Computed values

formula & space group & functional & effective density of valence states at 300 K [per cm³] & distance to the next valence band of its spin [eV] & distance to the valence top of the other spin [eV] \\
\hline
Co5(HPO4)2(PO4)2·4H2O & C2/c & r²SCAN+U & 1.5e+21 & 0.00 & 0.05 \\
BaMoOF$_{4}$ & Pbcm & r²SCAN+U & 4.5e+20 & 0.00 & 2.71 \\
La$_{2}$MnSbO$_{7}$ & Imma & r²SCAN+U & 8.4e+19 & 0.36 & 1.50 \\
CrP$_{4}$O$_{12}$ & P2$_{1}$ & r²SCAN+U & 5.6e+20 & 0.00 & 0.23 \\